| Crystal | Space group | Theory | Imaginary part of the interband dielectric function at 3 eV | Imaginary part of the interband dielectric function at 5 eV |
|---|---|---|---|---|
| HfZr5Al2 | Pbam | r²SCAN | 14 | 5.9 |